First-principles data

A C atom (in C5O5W; bonded to O and W; one of 3 alike) of reacted W(CO)6 (split into C5O5W (on Cu) and CO (on Cu)) on adsorbate-free Cu (111) facet (coverage 1.14 × 10¹⁴ cm⁻²) was studied in r2SCAN+rVV10 (remark: other products may be lower), where its C-O bond distance equals 1.15 Å, its C-W bond distance equals 2.06 Å and its height above the topmost non-hydrogen atom of the adsorbate-free surface equals 2.8 Å.
an O vacancy near the interface in HfO2/SiO2/Si(110) (in the a-HfO2 film, 2.9 Å past its first interface with SiO2 (interface 2 of the stack), site's bonded neighbours: 4 Hf) was studied in HISS (remark: one site in one model; one charge is only metastable; the glass itself may hold the carrier; a nearby site is lower; a lower state of another sort isn't counted; the same calculation in HSE06 missed its lab check), where its (+1/0) charge transition level above the Si VBM equals 1.45 eV.